## Ga5PAsSb3 [R3m]
r2SCAN+rVV10 results
E_f: -0.25 eV atom⁻¹

## MgCd₃S₄ [P4̄3m, No. 215]
WC results
E_f: -0.86 eV atom⁻¹

## Zr₂TiNiSi₄ [Pm, No. 6]
GGA-PBEsol results
E_f: -0.70 eV atom⁻¹

## MgZn₂S₂Se [I4̄m2, No. 119]
r²SCAN results
E_f: -1.15 eV atom⁻¹

## LiAlSe₂ [P3̄m1, No. 164]
GGA-PBEsol results
E_f: -1.04 eV atom⁻¹

## Sr2AlNbO6 [Fm-3m]
HSE06 results
E_f: -3.15 eV atom⁻¹

## BaZn₂Al₂ [P4/mmm, No. 123]
r²SCAN results
E_f: -0.24 eV atom⁻¹

## CuIn₄AlSe₈ [P4̄2m, No. 111]
MS2 results
remark: doubtful: it includes the strain energy of another functional's geometry
E_f: -0.57 eV atom⁻¹

## Pb₂SnZnS₄ [Pm, No. 6]
GGA-PBEsol results
E_f: -0.48 eV atom⁻¹

## Ti₃Ir [Cmcm, No. 63]
optPBE-vdW results
E_f: -0.58 eV atom⁻¹

## CuNi₂InSb [P3m1, No. 156]
r2SCAN+rVV10 results
E_f: -0.13 eV atom⁻¹

## MgZn₃S₂Te₂ [Pm, No. 6]
r²SCAN results
E_f: -0.82 eV atom⁻¹